First-principles data

crystal	symmetry	system	method	result
In4Ga4As7Sb	Amm2	-0.8% uniaxial strain along [100]	PBE	calculated energy band gap 0.0 eV
tetragonal Ge3MoSi3W2	I4mm	-1% equibiaxial strain in (001)	r2SCAN	cell parameter a 3.234 Å; unit cell dimension c 24.11 Å; mass density 10.09 g/cm³; average nearest-neighbor distance 2.612 Å; shortest W–X distance (X in the first shell) 2.601 Å; maximum first-shell bond length around tungsten 2.825 Å